Simulation summary

Task: estimate the r2SCAN+rVV10 result for the reaction Hf(OiPr)4 → Hf(OiPr)3* + OiPr* (Hf(OiPr)4 = tetraisopropoxohafnium) on OH-terminated amorphous HfO2 (6.7 OH nm⁻²) (supercell area of 2.39 nm²) (remark: one patch of a glass that a learned potential made; other bonds change too).
Answer: length of the new Hf-O bond in the product (shorter of two) 2.03 Å and length of the new Hf-O bond in the product (longer of two) 2.05 Å

Task: estimate the r2SCAN+rVV10 result for the reaction O-H* + Hf(OtBu)4 → O-Hf(OtBu)3* + tBuOH (Hf(OtBu)4 = tetrakis(tert-butoxo)hafnium) on TiN(111) surface with a full O monolayer at bulk-continuation N sites, one in three O present as O-H (supercell area of 1.62 nm²).
Answer: Hf-O distance of the bond formed in the reaction, in the product geometry 1.99 angstrom

Task: estimate the r2SCAN+rVV10 result for the reaction O-H* + Hf(NO3)4 → O-Hf(NO3)3* + HNO3 on wurtzite CoO(0001) with 5.7 bridging OH per nm² (a model of cobalt's native oxide) (1.40 nm² cell).
Answer: Hf-O distance of the bond formed in the reaction, in the product geometry 1.95 angstrom

Q: What does r2SCAN+rVV10 give for the reaction O-H* + HfCp(NMe2)3 → O-Hf(NMe2)3* + CpH (HfCp(NMe2)3 = (cyclopentadienyl)tris(dimethylamido)hafnium) on 2×1 reconstruction of Si(100) with one OH and one H coadsorbed on each dimer and OH at the same end of every dimer in a row (supercell area of 1.18 nm²)?
A: The Hf-O distance of the bond formed in the reaction, in the product geometry is 1.94 angstrom.

Q: What does r2SCAN+rVV10 give for the reaction O-H* + HfCl4 → O-HfCl3* + HCl on OH/H2O-terminated GaN(0001), with OH on 3/4 and H2O on 1/4 of the topmost Ga atoms (supercell area of 1.05 nm²) (remark: other bonds change too; the polar slab has an unscreened field; the slab has a lower form)?
A: The Hf-O distance of the bond formed in the reaction, in the product geometry is 1.93 angstrom.

Task: estimate the r2SCAN+rVV10 result for the reaction O-H* + HfCp(NMe2)3 → O-Hf(C5H5)(NMe2)2* + HNMe2 (HfCp(NMe2)3 = (cyclopentadienyl)tris(dimethylamido)hafnium) on rutile SnO2(110) with 4.7 nm⁻² terminal OH and 4.7 nm⁻² bridging OH (supercell area of 1.29 nm²) (remark: sensitive to the slab's thickness).
Answer: Hf-O distance of the bond formed in the reaction, in the product geometry 2.08 angstrom